Simulation summary

According to PBEsol, HfTi₃Nb₂N₆ (P4/mmm) has a density of electronic states g(E) within roughly 0.4 eV on either side of the Fermi level of 0.415 states/eV per atom. At the PBEsol level, Al substituting for Si in NiSi (Pmmn) (12.5% Al) shows a density of electronic states g(E) within roughly 0.4 eV on either side of the Fermi level of 0.221 states/eV per atom. According to BLYP, hafnium substituting for zirconium (HfZr) in YZr₂Zn₉ (C2/m) (1/6 substitution) has a density of electronic states g(E) within roughly 0.4 eV on either side of the Fermi level of 0.675 states/eV per atom. At the r2SCAN level, Ti₆InSb₂ (P6̄2m) shows a density of electronic states g(E) within roughly 0.4 eV on either side of the Fermi level of 0.708 states/eV per atom. According to LDA, Ti₂TaC₂N (P3̄m1) has a density of electronic states g(E) within roughly 0.4 eV on either side of the Fermi level of 0.352 states/eV per atom. At the HISS level, indium substituting for molybdenum (InMo) in A15 Mo₃Ge (1/24 substitution) shows a density of electronic states g(E) within roughly 0.4 eV on either side of the Fermi level of 0.390 states/eV per atom. At the r2SCAN level, a neutral Sc vacancy (next to 2 C, 1 P and 3 Se) in Sc6C2PSe3 (P-1) (36-atom cell) shows a density of electronic states g(E) within roughly 0.4 eV on either side of the Fermi level of 0.097 states/eV per atom. At the HSE06 level, gold substituting for scandium (AuSc) in scandium monotelluride (ScTe) (P6₃/mmc) (1/16 substitution) shows a density of electronic states g(E) within roughly 0.4 eV on either side of the Fermi level of 0.459 states/eV per atom. According to rVV10, Al substituting for Hf (10-fold site) in Hf3Te2 (I4/mmm) (6.67% Al) has a density of electronic states g(E) within roughly 0.4 eV on either side of the Fermi level of 0.604 states/eV per atom. At the r2SCAN level, Ca₅Ga₃ (Fmmm) (remark: doubtful: the average over energy may be far from the value at the Fermi level itself, and can even change the other way) shows a density of electronic states g(E) within roughly 0.4 eV on either side of the Fermi level of 0.739 states/eV per atom. At the PBEsol level, Ba substituting for La in CaLa2CoBi (P2/m) (1 in 12) shows a density of electronic states g(E) within roughly 0.4 eV on either side of the Fermi level of 0.593 states/eV per atom. According to HSE06, Cd substituting for Ga (site 2 of 3) in Ca2PtPd3Ga4 (C222) (1 in 12) has a density of electronic states g(E) within roughly 0.4 eV on either side of the Fermi level of 0.367 states/eV per atom.